Computed values

Within DFT (PBEsol), Ba2GeSe4 [Ama2] (-1.6% biaxial strain in the (001) plane) (remark: without LO-TO splitting) is found to have a top zone-centre optical mode of 273 cm-1.
AlPt$_2$MgSc [I$\bar{4}$m2, tetragonal] was studied in hybrid DFT (HSE06) (remark: without LO-TO splitting), where its top zone-centre optical mode equals 409 cm-1.
AlAsSiSe [P3m1] (+1% uniaxial strain along [11-20]) was studied in rVV10 (remark: without LO-TO splitting), where its top zone-centre optical mode equals 475 cm-1.
LaIrCuZn [R3m] was studied in MACE-MPA-0 (machine-learned potential) (remark: without LO-TO splitting), where its top zone-centre optical mode equals 204 cm-1.
MnLiCsTe$_2$ [I$\bar{4}$m2, tetragonal] (+0.8% biaxial strain in the (001) plane) was studied in HSEsol (remark: not the ground state; without LO-TO splitting), where its top zone-centre optical mode equals 314 cm-1.
Within DFT (r2SCAN), BeBa$_2$N$_2$ [I4/mmm, tetragonal] (+1.5% uniaxial strain along [100]) (remark: without LO-TO splitting) is found to have a top zone-centre optical mode of 1190 cm-1.
GaZn$_2$Ag [R3m, rhombohedral] (+2.25% shear strain between [1-100] and [11-20]) was studied in DFT (PBEsol) (remark: without LO-TO splitting), where its top zone-centre optical mode equals 209 cm-1.
CF$_5$NS$_2$ [P$\bar{1}$, triclinic] (at 2 GPa) was studied in r²SCAN+D3(BJ) (remark: without LO-TO splitting), where its top zone-centre optical mode equals 1981 cm-1.
Within DFT (PBEsol), InNaRb$_2$I$_4$ [P2/m, monoclinic] (remark: without LO-TO splitting) is found to have a top zone-centre optical mode of 115 cm-1.
Rb2CaCl2I2 [I4/mmm] (+1% biaxial strain in the (001) plane) was studied in DFT (r2SCAN) (remark: without LO-TO splitting), where its top zone-centre optical mode equals 258 cm-1.
SnCdK$_2$S$_4$ [I$\bar{4}$, tetragonal] (at 0.5 GPa) was studied in DFT (r2SCAN) (remark: without LO-TO splitting), where its top zone-centre optical mode equals 357 cm-1.
PdSiS$_3$ [C2/m, monoclinic] (-2.25% uniaxial strain along [010], other dimensions held) was studied in rVV10 (remark: without LO-TO splitting), where its top zone-centre optical mode equals 549 cm-1.